crystal; symmetry; functional; theoretical band gap with spin-orbit coupling [eV]
Y4Bi3P; Cmmm; HSE06 hybrid DFT; 0.00